First-principles data

## amorphous multicomponent oxide with In, Ga and Zn cations in a mole ratio of 4:1:1, O atom (bonded to 2 In and 1 Ga; 3.33 Å from the defect) at interstitial H (charge -1; as H on metal; nearest metals Zn at 1.6 Å, In at 1.9 Å, Ga at 2.8 Å, In at 2.9 Å and Ga at 3.0 Å)
r2SCAN results
remark: not checked against measurements; a learned potential made the glass; usually not the lowest form at this charge; includes a lasting rearrangement of the glass; without the cell's charged background, about 0.2 eV higher per unit of positive charge; with the core hole its sign may differ
initial-state ΔBE(O 1s) vs. the O mean in the defect-free film: 0.01 eV
initial-state O 1s core-level binding energy shift relative to the same atom in the defect-free structure: -0.07 eV

## amorphous In-Ga-Zn oxide (In:Ga:Zn = 2:3:1), O atom (bonded to 1 In and 2 Ga; 3.32 Å from the defect) at an O vacancy holding two H (charge 0; as two H on metals; the missing O was bonded to 1 In and 2 Ga; nearest metals Ga at 1.8 Å, In at 2.2 Å, Ga at 2.4 Å, Ga at 3.4 Å and Ga at 3.8 Å)
r2SCAN results
remark: not checked against measurements; a learned potential made the glass; with the core hole its sign may differ
initial-state ΔBE(O 1s) vs. the O mean in the defect-free film: 0.41 eV
initial-state O 1s core-level binding energy shift relative to the same atom in the defect-free structure: -0.11 eV

## amorphous multicomponent oxide with In, Ga and Zn cations in a mole ratio of 1:1:4, O atom (neighbours Zn at 1.88 Å (which has 4 O), Zn at 2.01 Å (4 O), In at 2.17 Å (4 O), In at 2.38 Å (4 O); 2.62 Å from the defect) at an O vacancy holding one H (charge -1; as H on metal; the missing O was bonded to 1 In, 1 Ga and 2 Zn; nearest metals Ga at 1.9 Å, Zn at 2.1 Å, In at 2.4 Å, Zn at 2.6 Å and In at 3.3 Å)
r2SCAN results
remark: not checked against measurements; a learned potential made the glass; it may ionize in a larger cell; metals trap two of the electrons, and in HSE06 such forms are almost never as stable as charge +1; without the cell's charged background, about 0.2 eV higher per unit of positive charge; with the core hole its sign may differ
initial-state ΔBE(O 1s) vs. the O mean in the defect-free film: 0.02 eV
initial-state O 1s core-level binding energy shift relative to the same atom in the defect-free structure: -0.78 eV

## amorphous indium-gallium oxide (1:5 In:Ga), O atom (bonded to 3 Ga; 3.64 Å from the defect) at an O vacancy (charge 0; the missing O was bonded to 4 Ga; nearest metals Ga at 1.5 Å, Ga at 2.0 Å, Ga at 2.3 Å, Ga at 2.4 Å and Ga at 3.3 Å)
r2SCAN results
remark: not checked against measurements; a learned potential made the glass; with the core hole its sign may differ
initial-state ΔBE(O 1s) vs. the O mean in the defect-free film: -0.34 eV
initial-state O 1s core-level binding energy shift relative to the same atom in the defect-free structure: -0.12 eV

## amorphous multicomponent oxide with In, Ga and Zn cations in a mole ratio of 3:2:1, O atom (bonded to 2 In and 1 Zn; 3.62 Å from the defect) at interstitial H (charge -1; as H on metal; nearest metals In at 1.8 Å, In at 2.2 Å, Ga at 3.0 Å, Zn at 3.6 Å and In at 3.7 Å)
r2SCAN results
remark: not checked against measurements; a learned potential made the glass; usually not the lowest form at this charge; includes a lasting rearrangement of the glass; without the cell's charged background, about 0.2 eV higher per unit of positive charge; with the core hole its sign may differ
initial-state ΔBE(O 1s) vs. the O mean in the defect-free film: -0.20 eV
initial-state O 1s core-level binding energy shift relative to the same atom in the defect-free structure: 0.02 eV

## amorphous indium-gallium oxide (2:1 In:Ga), O atom (bonded to 1 In and 2 Ga; 1.98 Å from the defect) at interstitial H (charge -1; as a hydroxyl; nearest metals Ga at 2.5 Å, In at 2.5 Å, In at 2.9 Å, In at 2.9 Å and Ga at 2.9 Å)
r2SCAN results
remark: not checked against measurements; a learned potential made the glass; metals trap two of the electrons, and in HSE06 such forms are almost never as stable as charge +1; includes a lasting rearrangement of the glass; without the cell's charged background, about 0.2 eV higher per unit of positive charge; with the core hole its sign may differ
initial-state ΔBE(O 1s) vs. the O mean in the defect-free film: 0.50 eV
initial-state O 1s core-level binding energy shift relative to the same atom in the defect-free structure: 0.42 eV

## amorphous gallium-zinc oxide (5:1 Ga:Zn), O atom (of a hydroxyl; neighbours Ga at 1.91 Å (which has 4 O), Ga at 1.94 Å (5 O); H at 0.970 Å; 0.97 Å from the defect) at interstitial H (charge +1; as a hydroxyl; nearest metals Ga at 2.4 Å, Ga at 2.5 Å, Ga at 2.9 Å, Ga at 3.0 Å and Ga at 3.0 Å)
r2SCAN results
remark: not checked against measurements; a learned potential made the glass; without the cell's charged background, about 0.2 eV higher per unit of positive charge; with the core hole its sign may differ
initial-state ΔBE(O 1s) vs. the O mean in the defect-free film: 1.05 eV
initial-state O 1s core-level binding energy shift relative to the same atom in the defect-free structure: 1.27 eV

## amorphous InGaZnO₄ (a-InGaZnO₄), O atom (bonded to 1 In and 3 Zn; 2.32 Å from the defect) at an O vacancy with one H 2.7 Å away (charge -1; as H on metal; the missing O was bonded to 1 In and 3 Zn; the metals nearest to the vacant site are In at 1.4 Å, Zn at 2.2 Å, Zn at 2.4 Å, Zn at 3.0 Å and In at 3.2 Å)
r2SCAN results
remark: not checked against measurements; a learned potential made the glass; metals trap two of the electrons, and in HSE06 such forms are almost never as stable as charge +1; includes a lasting rearrangement of the glass; without the cell's charged background, about 0.2 eV higher per unit of positive charge; with the core hole its sign may differ
initial-state ΔBE(O 1s) vs. the O mean in the defect-free film: -0.75 eV
initial-state O 1s core-level binding energy shift relative to the same atom in the defect-free structure: -0.67 eV

## amorphous Ga-Zn oxide (Ga:Zn = 1:1), O atom (bonded to 3 Ga; to 2 Ga and 1 Zn without the defect; 3.12 Å from the defect) at interstitial H (charge -1; as H on metal; nearest metals Ga at 1.5 Å, Zn at 2.8 Å, Zn at 2.9 Å, Ga at 3.1 Å and Ga at 3.2 Å)
r2SCAN results
remark: not checked against measurements; a learned potential made the glass; usually not the lowest form at this charge; without the cell's charged background, about 0.2 eV higher per unit of positive charge; with the core hole its sign may differ
initial-state ΔBE(O 1s) vs. the O mean in the defect-free film: -0.67 eV
initial-state O 1s core-level binding energy shift relative to the same atom in the defect-free structure: -0.53 eV

## amorphous gallium-zinc oxide (2:1 Ga:Zn), O atom (neighbours Ga at 1.86 Å (which has 4 O), Ga at 1.87 Å (4 O), Ga at 1.88 Å (4 O); 3.59 Å from the defect) at an O vacancy holding one H (charge +1; as H on metal; the missing O was bonded to 2 Ga and 1 Zn; nearest metals Zn at 1.7 Å, Ga at 1.8 Å, Ga at 3.1 Å, Ga at 3.3 Å and Ga at 3.3 Å)
r2SCAN results
remark: not checked against measurements; a learned potential made the glass; without the cell's charged background, about 0.2 eV higher per unit of positive charge; with the core hole its sign may differ
initial-state ΔBE(O 1s) vs. the O mean in the defect-free film: 0.79 eV
initial-state O 1s core-level binding energy shift relative to the same atom in the defect-free structure: -0.41 eV

## amorphous indium-gallium oxide (1:2 In:Ga), O atom (bonded to 2 In and 2 Ga; to 2 In and 1 Ga without the defect; 3.58 Å from the defect) at interstitial H (charge -1; as a hydroxyl; nearest metals Ga at 2.4 Å, Ga at 2.5 Å, Ga at 2.7 Å, Ga at 2.8 Å and In at 3.2 Å)
r2SCAN results
remark: not checked against measurements; a learned potential made the glass; it may ionize in a larger cell; metals trap two of the electrons, and in HSE06 such forms are almost never as stable as charge +1; without the cell's charged background, about 0.2 eV higher per unit of positive charge; with the core hole its sign may differ
initial-state ΔBE(O 1s) vs. the O mean in the defect-free film: -0.03 eV
initial-state O 1s core-level binding energy shift relative to the same atom in the defect-free structure: 0.11 eV

## amorphous multicomponent oxide with In, Ga and Zn cations in a mole ratio of 1:3:6, O atom (bonded to 1 Ga and 3 Zn; 3.42 Å from the defect) at interstitial H (charge +1; as a hydroxyl; nearest metals Zn at 2.5 Å, Zn at 2.5 Å, Zn at 2.6 Å, Ga at 3.1 Å and In at 3.6 Å)
r2SCAN results
remark: not checked against measurements; a learned potential made the glass; includes a lasting rearrangement of the glass; without the cell's charged background, about 0.2 eV higher per unit of positive charge; with the core hole its sign may differ
initial-state ΔBE(O 1s) vs. the O mean in the defect-free film: 0.47 eV
initial-state O 1s core-level binding energy shift relative to the same atom in the defect-free structure: 0.16 eV

## amorphous indium-zinc oxide (1:5 In:Zn), O atom (neighbours Zn at 1.94 Å (which has 4 O), Zn at 1.95 Å (4 O), Zn at 2.09 Å (5 O), In at 2.15 Å (5 O)), no defects, quench #4
r2SCAN results
remark: not checked against measurements; a learned potential made the glass
initial-state ΔBE(O 1s) vs. the O mean in the defect-free film: -0.13 eV

## amorphous Ga-Zn oxide (Ga:Zn = 1:5), O atom (neighbours Ga at 2.03 Å (which has 5 O), Zn at 2.03 Å (4 O), Zn at 2.07 Å (4 O), Zn at 2.12 Å (4 O)), defect-free, quenched sample 6
r2SCAN results
remark: not checked against measurements; a learned potential made the glass
initial-state ΔBE(O 1s) vs. the O mean in the defect-free film: 0.12 eV

## amorphous indium-zinc oxide (2:1 In:Zn), O atom (bonded to 3 In; 2.98 Å from the defect) at an O vacancy (charge +2; the missing O was bonded to 3 In; nearest metals In at 2.3 Å, In at 2.3 Å, In at 2.4 Å, Zn at 3.1 Å and In at 3.6 Å)
r2SCAN results
remark: not checked against measurements; a learned potential made the glass; without the cell's charged background, about 0.2 eV higher per unit of positive charge; with the core hole its sign may differ
initial-state ΔBE(O 1s) vs. the O mean in the defect-free film: -0.10 eV
initial-state O 1s core-level binding energy shift relative to the same atom in the defect-free structure: 0.54 eV

## amorphous indium-gallium oxide (3:1 In:Ga), O atom (bonded to 3 In and 1 Ga; 3.97 Å from the defect) at interstitial H (charge +1; as a hydroxyl; nearest metals Ga at 2.5 Å, In at 2.5 Å, In at 2.6 Å, In at 2.6 Å and In at 3.1 Å)
r2SCAN results
remark: not checked against measurements; a learned potential made the glass; without the cell's charged background, about 0.2 eV higher per unit of positive charge; with the core hole its sign may differ
initial-state ΔBE(O 1s) vs. the O mean in the defect-free film: -0.03 eV
initial-state O 1s core-level binding energy shift relative to the same atom in the defect-free structure: 0.18 eV